When the reaction SiMe3(NMe2) → SiC4H12N* + CH3* (SiMe3(NMe2) = (dimethylamino)trimethylsilane) on bare amorphous Al2O3 (1.11 nm² cell) is calculated with ωB97M-V//r2SCAN+rVV10 (remark: not checked against measurements; one patch of a glass that a learned potential made), the reaction energy (from the separated reactants to the adsorbed products) is -2.65 eV. When a shorted SrRuO₃(001)/PbTiO₃(001)/SrRuO₃(001) MFM stack (tetragonal P4mm ferroelectric, SrO electrode termination) (17 cation planes thick, ending in TiO2, cubic perovskite SrRuO3 strained to fit the film, abrupt single-domain model, with Al in place of all the outermost cations at its top interface, polarized toward the top interface, at the interface that the polarization points away from) is calculated with r2SCAN+rVV10 (remark: not checked against measurements), the areal density of contacts from the film's Ti to the electrode's Sr is 26.6 per nm², the shortest length of contacts from the film's Ti to the electrode's Sr is 3.37 Å and the mean length of contacts from the film's Ti to the electrode's Sr is 3.37 Å. We ran PBEsol ΔSCF on r2SCAN geometries on Al on Zn's site next to interstitial O in InGaZnO4 (P2/m) (Ga and Zn ordered in rows, charge +1, on the O site with 2 Ga at 1.89 to 1.90 Å and 2 Zn at 1.99 to 2.34 Å, atom: O with 1 O at 1.46 Å, 1 Ga at 1.87 Å and 1 Al at 1.91 Å, part of the defect) (remark: such values missed their lab check) and found that its core-level O 1s binding-energy shift (relative to the mean over O's sites in the perfect crystal) is 2.69 eV. When gaseous LuCl2 (name: lutetium dichloride) is calculated with ωB97M-V without VV10//ωB97X-D3(BJ) (remark: not checked against measurements), the mean static electronic polarizability is 14.2 Å³. We ran rev-vdW-DF2//r2SCAN+rVV10 on HCOOH/hydroxylated m-HfO₂(-111), OH density 2.3 nm⁻² terminal and 2.3 nm⁻² bridging (0.76 intact molecules per nm²) (remark: not checked against measurements; at best metastable, as a reacted form is lower in r2SCAN+rVV10) and found that its adsorption energy (negative if bound) is -1.26 eV. When SiI transfer from adsorbed cyclo[C(CH₂CH₃)(SiI)CHCHCHCH] to the Si-terminated IrSi(011) surface (axes b < a < c) to leave adsorbed EtCp is calculated with rev-vdW-DF2 (remark: this method missed its lab check), the activation barrier from the adsorbed reactant is 0.97 eV. When P at the Σ5 (210)[001] symmetric tilt grain boundary in fcc Ir (one solute atom per 0.83 nm²) is calculated with r²SCAN (remark: only its sign was checked against measurements; the fracture surfaces are metastable), the Rice-Wang change in the work of separation per solute atom (negative if embrittling) (solute left where the cleavage finds it) is -1.51 eV and the change in the work of separation per area (solute left where the cleavage finds it) is -0.29 J/m². We ran ωB97M-V/SMD//B3LYP-D4 with no outer waters on the aqueous [Si(C₆H₅O₂)₂(OH)₂] complex (tetrahedral, singlet, ligand bound by 2 phenolic O, protonated at phenolic O ×2; ligand, in any protonation state: catecholate) and found that its lowest Wiberg bond order from Si to the ligand's phenolic O is 0.68, its highest Wiberg bond order from Si to the ligand's phenolic O is 0.70 and its Wiberg bond order from Si to hydroxide is 0.78. When the reaction C6H9* + H2 → hexyne + H* at a full inhibitor layer of 3-hexyne (bound by hexyne → C6H9* + ½ H2; 3.4 per nm²) on clean W(110) surface (1.48 nm² of surface per supercell) is calculated with r2SCAN+rVV10 (remark: this method missed its lab check on layers' densities and losses; a barrierless path may exist; a higher saddle may lie on the way; the saddle may be that of another motion), the activation barrier (from the adsorbed state) is 0.90 eV and the transition-state energy (relative to the separated reactants) is 0.45 eV. We ran binary-encounter-Bethe (BEB) theory on Hartree-Fock orbitals with an ωB97M-V threshold on gaseous GeFBr3 (name: tribromofluorogermane) (remark: not checked against measurements) and found that its total electron-impact ionization cross section at 12 eV is 0.107 Å², its total electron-impact ionization cross section at 15 eV is 1.92 Å², its total electron-impact ionization cross section at 20 eV is 5.43 Å², its total electron-impact ionization cross section at 30 eV is 10.0 Å², its total electron-impact ionization cross section at 50 eV is 13.6 Å² and its total electron-impact ionization cross section at 70 eV is 14.1 Å². We ran LAK on r2SCAN geometries on an O atom (bonded to 2 Ga and 1 Zn at 1.79 to 2.11 Å) in a-In–Ga–Zn–O with cation ratio In:Ga:Zn = 1:1:2 (melt-quench model no. 6, without defects) (remark: such values missed their lab check; a learned potential made the glass) and found that its quadrupole coupling C_Q of ¹⁷O is -5.83 MHz. We ran RPBE on rescaled r2SCAN geometries on an extra C atom in amorphous Ta36Si14N50 (in one cell, at the most stable site, with nearby atoms Si 1.91, Ta 2.09, Ta 2.25, Ta 2.29, Ta 2.30 Å away, without zero-point energy) (remark: not checked against measurements; the glass itself settled at a site, which makes this unsure; a learned potential made the glass) and found that its solution energy at the most stable site (per atom, from diamond) is 0.12 eV. When (Mg, Si)-codoped w-GaN with Mg on 16.7% and Si on 16.7% of cation sites ((0001) film, εxx = εyy = -2%, single SQS cell (Ga₃₂Mg₈Si₈N₄₈), single ferroelectric domain) is calculated with r2SCAN+rVV10 (remark: not checked against measurements), the elastic constant C11 is 379 GPa, the elastic constant C12 is 160 GPa, the elastic constant C13 is 106 GPa, the elastic constant C33 is 404 GPa and the elastic constant C44 is 89 GPa. We ran r²SCAN on H at the Cu(111)/TaN(0001) coincidence interface with Ta-terminated WC-type TaN (energetically preferred site, 0.66 nm² of interface per solute atom, 4:3 surface cells matched at 30°, mismatch strain of -0.6% and -0.6% taken up by TaN) (remark: an idealized interface, with no sites tried inside the TaN) and found that its shortest H-Ta distance from the solute is 1.94 Å, its shortest H-Cu distance from the solute is 2.12 Å, its Bader charge of the H solute is -0.63 e and its Voronoi volume of the H solute is 8.7 Å³. We ran ωB97M-V//ωB97X-D3(BJ) on the gas-phase dissociation iPrCp → C5H4 (SMILES [C]1C=CC=C1) + iPr (parent molecule: isopropylcyclopentadienyl radical) (remark: not checked against measurements) and found that its bond dissociation energy at 0 K is 4.36 eV. We ran LDA on wz-AlN with a cation-site In concentration of 16.7% ((0001) film, +3% epitaxial strain, one Al₄₀In₈N₄₈ SQS supercell) (remark: not checked against measurements) and found that its longitudinal sound speed along c at open circuit is 8.86 km/s. When the band of the antisymmetric Si-H stretch of SiH2 bonded to Ge and Si (mixed with the Si-H stretch of SiH2 bonded to Si; one mode per cell) at the reacting site after the step Si2H6(g) → Si2H5* + H* (at the two atoms of one dimer (bare Si and bare Ge)) on silicon (001) (clean, 2x1 reconstruction) (computational cell 2.4 nm² in area) is calculated with rev-vdW-DF2 (remark: the product may have lower forms), the harmonic wavenumber is 2139 cm-1. We ran r2SCAN+rVV10 on the etch step (*N)3SiF + HCl(g) → (*N)2SiClF + *NH (HCl breaking the Si-N back bond) on a-Si₃N₄ (4.3 F nm⁻², 4.3 NH nm⁻²) (reacting Si: initial d(Si-F) = 1.58 Å, d(Si-N) = 1.73, 1.77, 1.80 Å, 1.77 Å bond broken, 1.16 nm² supercell) (remark: this method missed its lab check on barriers; a higher saddle may lie on the way; its edge-sharing tetrahedra may be unusually reactive; one patch of a glass that a learned potential made; one site of one small amorphous model; the saddle covers only a later part of the step; the surface is metastable, as it has a lower form) and found that its activation barrier (from the adsorbed state) is 0.97 eV and its transition-state energy (relative to the separated reactants) is 0.57 eV. We ran r²SCAN on polar orthorhombic (Pca21) HfO2 with La on 3.12% of the cation sites and F on 1.56% of the anion sites (stress-free, one quasi-random Hf31LaO63F cell, uniform polarization reversal with oxygen crossing the cation planes, through Pbcm) (remark: the same calculation in r2SCAN+rVV10 missed its lab check; real films switch at far lower fields) and found that its intrinsic coercive field from the path's steepest slope (forward) is 17.7 MV/cm and its intrinsic coercive field from the path's steepest slope (backward) is 17.7 MV/cm. When a 5-layer stack of WS2 in AbA BcB CbC BaB AbA stacking (bottom-up stacking notation, uppercase anions) is calculated with optB86b-vdW (remark: not checked against measurements), the spacing between the facing atomic planes of layers 1 and 2 (from the bottom) is 3.067 Å, the spacing between the facing atomic planes of layers 2 and 3 (from the bottom) is 3.074 Å, the spacing between the facing atomic planes of layers 3 and 4 (from the bottom) is 3.066 Å and the spacing between the facing atomic planes of layers 4 and 5 (from the bottom) is 3.075 Å. We ran HSE06 on a defect pair of the Si vacancy and an O dopant on a C site in 4H-carborundum (4H polytype, charge 0, spin 1, on the hexagonal site of C and the quasi-cubic site of Si, about Cs symmetry, nucleus: C with 4 Si at 1.88 to 1.90 Å, 2.95 Å from the atom with the most spin, mean of 2 alike) and found that its isotropic ¹³C hyperfine coupling a is 7.19 MHz, its axial ¹³C hyperfine coupling b (A∥ = a + 2b) is 1.79 MHz, its net spin on the atom (in its Voronoi cell) is 0.032 electrons, its net s spin on the atom (in its PAW sphere) is 0.003 electrons and its net p spin on the atom (in its PAW sphere) is 0.018 electrons. We ran binary-encounter-Bethe (BEB) theory on Hartree-Fock orbitals with an ωB97M-V threshold on gaseous GaMe2(OSiH3) (name: dimethyl(siloxo)gallium) (remark: not checked against measurements) and found that its peak total electron-impact ionization cross section is 13.9 Å² and its electron energy at the peak of the ionization cross section is 76 eV. We ran HSE06 on a single Li atom adsorbed on a suspended 2H-MoS₂ monolayer (remark: depends on the cell's size; such values missed their lab check) and found that its transition level above valence band (+1/0) is 1.73 eV, its transition level below conduction band (+1/0) is 0.49 eV and its transition level relative to the vacuum level (+1/0) is -4.64 eV. When loss of one H atom from adsorbed C₂H₅ to the surface, forming CH₃CH* and H*, on Si-terminated CoSi₂(111) is calculated with rev-vdW-DF2, the C-H distance in the transition state (breaking bond) is 1.73 Å, the magnitude of the transition state's imaginary frequency (rigid slab) is 626 cm-1, the net Bader charge on the adsorbate in the transition state is -0.88 e and the zero-point correction to the forward barrier is -0.14 eV. When WCl₅ adsorbed on the α-quartz SiO₂ (0001) surface (9.7 geminal silanols nm⁻²) (0.70 intact molecules per nm²) is calculated with HSE06-D3//r2SCAN+rVV10 (remark: the same calculation in r2SCAN+rVV10 missed its lab check), the adsorption energy (negative if bound) is -1.01 eV. We ran PBE0-D3(BJ)//ωB97X-D3(BJ) on electron-attachment-induced dissociation of gaseous LaH into H⁻ and a neutral lanthanum atom (remark: not checked against measurements; includes a large, rough spin-orbit shift; an atom's spin-orbit lowering may be too small) and found that its thermochemical threshold energy at 0 K is 2.02 eV. We ran ωB97X-D3(BJ) on gaseous SbF2Cl (name: chlorodifluoroantimony) and found that its zero-point energy is 0.141 eV. We ran binary-encounter-Bethe (BEB) theory on Hartree-Fock orbitals with an ωB97M-V threshold on gaseous PtOBr (name: bromooxoplatinum) (remark: not checked against measurements; its ionization threshold is unsure; Hartree-Fock's electronic state may differ from DFT's; a ground state's spin is unsure; spin-contaminated) and found that its total electron-impact ionization cross section at 12 eV is 0.433 Å², its total electron-impact ionization cross section at 15 eV is 1.62 Å², its total electron-impact ionization cross section at 20 eV is 3.89 Å², its total electron-impact ionization cross section at 30 eV is 6.98 Å², its total electron-impact ionization cross section at 50 eV is 9.51 Å² and its total electron-impact ionization cross section at 70 eV is 10.1 Å². We ran rev-vdW-DF2 on MoOCl₄(ads) on C₂H₅-precovered Mo(110) with a C₂H₅ areal density of 3.6 × 10^14 cm⁻² (slab area 1.12 × 10⁻¹⁴ cm² per cell) (remark: the layer rearranges into a higher form than its reference, and a lower one may exist; an adsorbed state may be short-lived; it may split as it lands) and found that its shortest bond from adsorbate Mo to surface Mo is 2.51 Å, its shortest bond from adsorbate Cl to surface Mo is 2.50 Å, its shortest bond from adsorbate O to surface Mo is 2.08 Å, its longest Mo-Cl bond length within the adsorbate is 2.59 Å and its Mo-O bond length within the adsorbate is 2.14 Å. When a 5-layer stack of BN in Ab Ca Ac Ca Ac stacking (sites lettered from the bottom, anions in capitals) is calculated with HSE06 on r2SCAN+rVV10 geometries (remark: not checked against measurements), the theoretical band gap is 5.6 eV. We ran ωB97M-V/SMD//B3LYP-D4 with no outer waters on aqueous [Ga(C6H4O2)(H2O)4]⁺ (octahedral, singlet, ligand bound by 2 phenolic O; ligand, in any protonation state: catecholate) and found that its Wiberg bond order from Ga to the ligand's phenolic O is 0.54, its lowest Wiberg bond order from Ga to water is 0.33 and its highest Wiberg bond order from Ga to water is 0.37. When an O atom (bonded to 4 In; 3.99 Å from the defect) at interstitial H (charge -1; as H on metal; nearest metals In at 1.9 Å, In at 2.3 Å, In at 2.9 Å, Ga at 3.1 Å and Ga at 3.4 Å) in a-In–Ga–Zn–O with cation ratio In:Ga:Zn = 10:1:1 is calculated with LAK on r2SCAN geometries (remark: such values missed their lab check; a learned potential made the glass; usually not the lowest form at this charge), the quadrupole coupling C_Q of ¹⁷O is 1.26 MHz.